Computed values

We ran RPBE + Boltzmann transport on Ca2MgPt2 in Immm, No. 71 (remark: the same calculation in r2SCAN missed its lab check) and found that its electron mean free path at 295 K, as ρλ over the phonon-limited resistivity (along a) is 17.0 nm, its electron mean free path at 295 K, as ρλ over the phonon-limited resistivity (along b) is 16.6 nm, its electron mean free path at 295 K, as ρλ over the phonon-limited resistivity (along c) is 17.0 nm, its current-weighted electron mean free path at 295 K (along a) is 18.1 nm, its current-weighted electron mean free path at 295 K (along b) is 18.3 nm and its current-weighted electron mean free path at 295 K (along c) is 18.9 nm.

When LiPd2Sn in Fm-3m, No. 225 is calculated with r2SCAN + Boltzmann transport (remark: this method missed its lab check; the phonons aren't converged; the lattice has imaginary phonons at 295 K in one or more functionals), the electron mean free path at 295 K, as ρλ over the phonon-limited resistivity is 9.14 nm and the current-weighted electron mean free path at 295 K is 11.6 nm.

When CuBe2 in Fd-3m is calculated with PBEsol + Boltzmann transport (remark: the same calculation in r2SCAN missed its lab check), the electron mean free path at 295 K, as ρλ over the phonon-limited resistivity is 26.3 nm and the current-weighted electron mean free path at 295 K is 28.6 nm.

We ran r2SCAN+SOC + Boltzmann transport on RhZn in Pm-3m, No. 221 (remark: the same calculation in r2SCAN missed its lab check) and found that its electron mean free path at 295 K, as ρλ over the phonon-limited resistivity is 14.5 nm and its current-weighted electron mean free path at 295 K is 16.1 nm.

We ran RPBE + Boltzmann transport on NbS in P-6m2, No. 187 (remark: the same calculation in r2SCAN missed its lab check) and found that its electron mean free path at 295 K, as ρλ over the phonon-limited resistivity (along a) is 3.83 nm, its electron mean free path at 295 K, as ρλ over the phonon-limited resistivity (along c) is 4.44 nm, its current-weighted electron mean free path at 295 K (along a) is 4.06 nm and its current-weighted electron mean free path at 295 K (along c) is 4.67 nm.

When Heusler Ni2ScAl is calculated with r2SCAN + Boltzmann transport (remark: this method missed its lab check), the electron mean free path at 295 K, as ρλ over the phonon-limited resistivity is 6.59 nm and the current-weighted electron mean free path at 295 K is 7.27 nm.

When Rh2Si in Pnma, No. 62 is calculated with r2SCAN+SOC + Boltzmann transport (remark: the same calculation in r2SCAN missed its lab check; the mean free path is too short for Boltzmann transport to be reliable), the electron mean free path at 295 K, as ρλ over the phonon-limited resistivity (along a) is 2.45 nm, the electron mean free path at 295 K, as ρλ over the phonon-limited resistivity (along b) is 2.33 nm, the electron mean free path at 295 K, as ρλ over the phonon-limited resistivity (along c) is 2.44 nm, the current-weighted electron mean free path at 295 K (along a) is 2.93 nm, the current-weighted electron mean free path at 295 K (along b) is 2.88 nm and the current-weighted electron mean free path at 295 K (along c) is 2.85 nm.

We ran PBEsol + Boltzmann transport on MoPt2-type VNi2 (remark: the same calculation in r2SCAN missed its lab check) and found that its electron mean free path at 295 K, as ρλ over the phonon-limited resistivity (along a) is 4.70 nm, its electron mean free path at 295 K, as ρλ over the phonon-limited resistivity (along b) is 5.20 nm, its electron mean free path at 295 K, as ρλ over the phonon-limited resistivity (along c) is 4.76 nm, its current-weighted electron mean free path at 295 K (along a) is 6.12 nm, its current-weighted electron mean free path at 295 K (along b) is 5.58 nm and its current-weighted electron mean free path at 295 K (along c) is 5.46 nm.

When Ti2SnC MAX phase in P63/mmc is calculated with r2SCAN+SOC + Boltzmann transport (remark: the same calculation in r2SCAN missed its lab check), the electron mean free path at 295 K, as ρλ over the phonon-limited resistivity (along a) is 9.40 nm, the electron mean free path at 295 K, as ρλ over the phonon-limited resistivity (along c) is 9.78 nm, the current-weighted electron mean free path at 295 K (along a) is 10.0 nm and the current-weighted electron mean free path at 295 K (along c) is 10.2 nm.

We ran PBEsol + Boltzmann transport on theta-TaN in P-6m2 (remark: the same calculation in r2SCAN missed its lab check) and found that its electron mean free path at 295 K, as ρλ over the phonon-limited resistivity (along a) is 66.3 nm, its electron mean free path at 295 K, as ρλ over the phonon-limited resistivity (along c) is 81.3 nm, its current-weighted electron mean free path at 295 K (along a) is 90.0 nm and its current-weighted electron mean free path at 295 K (along c) is 101 nm.

When ThCr2Si2-type YIr2Si2 is calculated with r2SCAN + Boltzmann transport (remark: this method missed its lab check), the electron mean free path at 295 K, as ρλ over the phonon-limited resistivity (along a) is 8.38 nm, the electron mean free path at 295 K, as ρλ over the phonon-limited resistivity (along c) is 10.8 nm, the current-weighted electron mean free path at 295 K (along a) is 10.2 nm and the current-weighted electron mean free path at 295 K (along c) is 11.8 nm.

When ScCu2 in I4/mmm is calculated with RPBE + Boltzmann transport (remark: the same calculation in r2SCAN missed its lab check), the electron mean free path at 295 K, as ρλ over the phonon-limited resistivity (along a) is 11.5 nm, the electron mean free path at 295 K, as ρλ over the phonon-limited resistivity (along c) is 11.9 nm, the current-weighted electron mean free path at 295 K (along a) is 12.5 nm and the current-weighted electron mean free path at 295 K (along c) is 12.9 nm.

We ran RPBE + Boltzmann transport on CrB-type TaB (remark: the same calculation in r2SCAN missed its lab check) and found that its electron mean free path at 295 K, as ρλ over the phonon-limited resistivity (along a) is 15.6 nm, its electron mean free path at 295 K, as ρλ over the phonon-limited resistivity (along b) is 15.1 nm, its electron mean free path at 295 K, as ρλ over the phonon-limited resistivity (along c) is 15.7 nm, its current-weighted electron mean free path at 295 K (along a) is 17.1 nm, its current-weighted electron mean free path at 295 K (along b) is 16.5 nm and its current-weighted electron mean free path at 295 K (along c) is 17.0 nm.

When β-MgPd3 in Pm-3m, No. 221 is calculated with r2SCAN+SOC + Boltzmann transport (remark: the same calculation in r2SCAN missed its lab check), the electron mean free path at 295 K, as ρλ over the phonon-limited resistivity is 9.41 nm and the current-weighted electron mean free path at 295 K is 13.6 nm.

We ran RPBE + Boltzmann transport on θ-CuGa2 (remark: the same calculation in r2SCAN missed its lab check) and found that its electron mean free path at 295 K, as ρλ over the phonon-limited resistivity (along a) is 10.7 nm, its electron mean free path at 295 K, as ρλ over the phonon-limited resistivity (along c) is 10.9 nm, its current-weighted electron mean free path at 295 K (along a) is 11.2 nm and its current-weighted electron mean free path at 295 K (along c) is 11.1 nm.

We ran r2SCAN + Boltzmann transport on L12 Pt3Ag in Pm-3m (remark: this method missed its lab check) and found that its electron mean free path at 295 K, as ρλ over the phonon-limited resistivity is 7.67 nm and its current-weighted electron mean free path at 295 K is 10.6 nm.

When rutile IrO2 is calculated with PBEsol + Boltzmann transport (remark: the same calculation in r2SCAN missed its lab check), the electron mean free path at 295 K, as ρλ over the phonon-limited resistivity (along a) is 15.8 nm, the electron mean free path at 295 K, as ρλ over the phonon-limited resistivity (along c) is 14.2 nm, the current-weighted electron mean free path at 295 K (along a) is 17.9 nm and the current-weighted electron mean free path at 295 K (along c) is 14.8 nm.

We ran RPBE + Boltzmann transport on Cu3Al in Pmmn (with the a axis shorter than b) (remark: the same calculation in r2SCAN missed its lab check) and found that its electron mean free path at 295 K, as ρλ over the phonon-limited resistivity (along a) is 18.1 nm, its electron mean free path at 295 K, as ρλ over the phonon-limited resistivity (along b) is 14.8 nm, its electron mean free path at 295 K, as ρλ over the phonon-limited resistivity (along c) is 14.1 nm, its current-weighted electron mean free path at 295 K (along a) is 19.3 nm, its current-weighted electron mean free path at 295 K (along b) is 17.1 nm and its current-weighted electron mean free path at 295 K (along c) is 16.0 nm.

When PdBi in P63/mmc is calculated with PBEsol + Boltzmann transport (remark: the same calculation in r2SCAN missed its lab check), the electron mean free path at 295 K, as ρλ over the phonon-limited resistivity (along a) is 9.00 nm, the electron mean free path at 295 K, as ρλ over the phonon-limited resistivity (along c) is 8.38 nm, the current-weighted electron mean free path at 295 K (along a) is 9.60 nm and the current-weighted electron mean free path at 295 K (along c) is 9.81 nm.

When C14 Laves phase Mg2Cu3Si is calculated with r2SCAN + Boltzmann transport (remark: this method missed its lab check), the electron mean free path at 295 K, as ρλ over the phonon-limited resistivity (along a) is 20.5 nm, the electron mean free path at 295 K, as ρλ over the phonon-limited resistivity (along c) is 21.3 nm, the current-weighted electron mean free path at 295 K (along a) is 22.3 nm and the current-weighted electron mean free path at 295 K (along c) is 21.8 nm.

When NbPd2 in Immm, No. 71 is calculated with PBEsol + Boltzmann transport (remark: the same calculation in r2SCAN missed its lab check), the electron mean free path at 295 K, as ρλ over the phonon-limited resistivity (along a) is 6.85 nm, the electron mean free path at 295 K, as ρλ over the phonon-limited resistivity (along b) is 8.17 nm, the electron mean free path at 295 K, as ρλ over the phonon-limited resistivity (along c) is 8.12 nm, the current-weighted electron mean free path at 295 K (along a) is 8.26 nm, the current-weighted electron mean free path at 295 K (along b) is 8.58 nm and the current-weighted electron mean free path at 295 K (along c) is 9.15 nm.

We ran RPBE + Boltzmann transport on C15 ZrMo2 in Fd-3m (remark: the same calculation in r2SCAN missed its lab check) and found that its electron mean free path at 295 K, as ρλ over the phonon-limited resistivity is 8.93 nm and its current-weighted electron mean free path at 295 K is 9.74 nm.

When Al6Re in Cmcm is calculated with PBEsol + Boltzmann transport (remark: the same calculation in r2SCAN missed its lab check), the electron mean free path at 295 K, as ρλ over the phonon-limited resistivity (along a) is 6.59 nm, the electron mean free path at 295 K, as ρλ over the phonon-limited resistivity (along b) is 6.87 nm, the electron mean free path at 295 K, as ρλ over the phonon-limited resistivity (along c) is 5.48 nm, the current-weighted electron mean free path at 295 K (along a) is 7.32 nm, the current-weighted electron mean free path at 295 K (along b) is 7.82 nm and the current-weighted electron mean free path at 295 K (along c) is 6.43 nm.

When Li2AgIn in F-43m, No. 216 is calculated with RPBE + Boltzmann transport (remark: the same calculation in r2SCAN missed its lab check), the electron mean free path at 295 K, as ρλ over the phonon-limited resistivity is 10.6 nm and the current-weighted electron mean free path at 295 K is 11.0 nm.